Computed values

Calculations on monoclinic ordered Sn0.125Si0.875 in P21/m, no. 11 with DFT (LDA) yield a shortest center-to-vertex distance in the Sn coordination polyhedron of 2.486 Å and a longest Sn bond length in the first coordination shell of 2.679 Å.
Calculations on tetragonal ordered Zr0.5Hf0.5C in P4/mmm, no. 123 with DFT-PBEsol yield a DOS at E_F of 0.141 states/eV per atom, a G_VRH of 178.9 GPa, an aggregate Young's modulus Y (VRH) of 430.9 GPa, an elastic stiffness constant C11 of 474.3 GPa, an elastic stiffness constant C12 of 148.4 GPa and an elastic stiffness constant C13 of 105.1 GPa.